Calculated properties

Crystal  Symmetry  System  Theory  ΔE$_{form}$(H_i, q = +1, E$_{F}$ = E$_{VBM}$) from DD-RSH-CAM with a H$_{2}$(g) reservoir [eV]
Li6MgCd3Sb2O12  P2  interstitial H  the study of a defect in DD-RSH-CAM (with r²SCAN's lattice and size correction)  -2.94
CdP$_{8}$N$_{14}$  Cmce, No. 64  H$_{\mathrm{i}}$  the study of a defect in DD-RSH-CAM (with r²SCAN+rVV10's lattice and size correction)  -1.73
MgSb$_{2}$O$_{6}$  P321, No. 150  H$_{\mathrm{i}}$  the study of a defect in DD-RSH-CAM (with r²SCAN+rVV10's lattice and size correction)  -4.09
LiMg$_{2}$InO$_{4}$  Cmmm, No. 65  H$_{\mathrm{i}}$  the study of a defect in DD-RSH-CAM (with r²SCAN+rVV10's lattice and size correction)  -3.21